InGa5N3As3 [Pmm2]
functional: SevenNet-0 (machine-learned potential)
Hill-averaged shear modulus GH: 23.70 GPa
VRH-averaged elastic modulus E: 62.61 GPa
Voigt-Reuss-Hill Poisson ratio ν_VRH: 0.321
Vickers hardness (empirical model): 3.578 GPa
longitudinal sound velocity vl (polycrystalline): 4.040 km s⁻¹
polycrystalline transverse sound velocity: 2.074 km s⁻¹

ScNaSnS4 [Imma]
functional: PET-OMat-S (machine-learned potential)
Hill-averaged shear modulus GH: 15.91 GPa
VRH-averaged elastic modulus E: 43.12 GPa
Voigt-Reuss-Hill Poisson ratio ν_VRH: 0.355
longitudinal sound velocity vl (polycrystalline): 4.773 km s⁻¹
polycrystalline transverse sound velocity: 2.261 km s⁻¹
ΘD (elastic): 262.5 K

In3AlNP3 [P3m1]
functional: DFT (PBEsol)
Hill-averaged shear modulus GH: 34.13 GPa
VRH-averaged elastic modulus E: 89.62 GPa
second-order elastic constant C11: 125.1 GPa
second-order elastic constant C12: 58.28 GPa
second-order elastic constant C13: 49.32 GPa
second-order elastic constant C33: 156.1 GPa

Ir2Pt2Cu3 [C2/m]
functional: PET-OMat-S (machine-learned potential)
Hill-averaged shear modulus GH: 76.22 GPa
VRH-averaged elastic modulus E: 203.5 GPa
Voigt-Reuss-Hill Poisson ratio ν_VRH: 0.335
longitudinal sound velocity vl (polycrystalline): 4.319 km s⁻¹
polycrystalline transverse sound velocity: 2.151 km s⁻¹
ΘD (elastic): 298.8 K

CaSF [C2/m]
functional: DFT (PBEsol)
Hill-averaged shear modulus GH: 18.03 GPa
VRH-averaged elastic modulus E: 48.49 GPa
Voigt-Reuss-Hill Poisson ratio ν_VRH: 0.344
longitudinal sound velocity vl (polycrystalline): 5.236 km s⁻¹
polycrystalline transverse sound velocity: 2.551 km s⁻¹

Pd6AgAl2 [Fmmm, No. 69]
functional: MACE-MPA-0 (machine-learned potential)
Hill-averaged shear modulus GH: 46.26 GPa
VRH-averaged elastic modulus E: 125.2 GPa
Voigt-Reuss-Hill Poisson ratio ν_VRH: 0.354
longitudinal sound velocity vl (polycrystalline): 4.595 km s⁻¹
polycrystalline transverse sound velocity: 2.187 km s⁻¹
ΘD (elastic): 295.2 K

Ba2Fe2O5 (dibarium ferrite) [P4/mmm, No. 123]
functional: DFT (PBEsol)
remark: not the ground state; doubtful
Hill-averaged shear modulus GH: 74.28 GPa
VRH-averaged elastic modulus E: 185.3 GPa
second-order elastic constant C11: 220.4 GPa
second-order elastic constant C12: 103.0 GPa
second-order elastic constant C13: 67.28 GPa
second-order elastic constant C33: 192.2 GPa

RbInI4O12 [C2]
functional: MACE-MPA-0 (machine-learned potential)
Hill-averaged shear modulus GH: 8.61 GPa
VRH-averaged elastic modulus E: 20.97 GPa
Voigt-Reuss-Hill Poisson ratio ν_VRH: 0.217
longitudinal sound velocity vl (polycrystalline): 2.354 km s⁻¹
polycrystalline transverse sound velocity: 1.415 km s⁻¹
ΘD (elastic): 173.7 K